Computed values

1. hexagonal LiO (P63/mmc): TASK median photon energy of the optical transitions 12.69 eV
2. NaLiRaSnS4 (I-4): r²SCAN median photon energy of the optical transitions 6.614 eV
3. SiI4 (I-43m): r²SCAN+D4 median photon energy of the optical transitions 7.306 eV
4. copper(III) fluoride (C2/m, monoclinic): HSE06+D3(BJ) (remark: doubtful: the result may have an error that comes from the set-up or the analysis) median photon energy of the optical transitions 5.820 eV